First-principles data

formula & case & expt. & method & electron affinity [eV] \\
\hline
aluminum arsenide(110) surface & 18.1 Å thick layer & AlAs (F-43m): electron affinity 3.5 eV (300 K) & r2SCAN & 4.29 \\
rock-salt lead telluride(001) surface & 9.6 Å thick layer & PbTe (Fm-3m): electron affinity 4.6 eV & PBEsol & 3.79 \\
thortveitite-type scandium disilicate(110) surface & 10.2 Å thick layer & - & PBE & 3.08 \\
sodium niobate & slab model of the (10-11) surface, approximately 9 Å thick, with Se on the outermost O sites & - & HSE06@PBE & 3.06 \\